Computed values

We ran PBE segregation energy in McLean's isotherm on Ag with 0.15% Sn, 25 nm grains and Σ5(310) boundaries and found that its residual solute content in the grains is 0.107 at%.
We ran PBE with saddles on polycrystalline Cu containing 0.15% Zr (grain size 160 nm, Σ5(310) boundaries) and found that its residual solute content in the grains is 0.078 at%, its seg. energy is -1.63 eV and its log10 of the time-to-failure (TTF) in h is 6.39.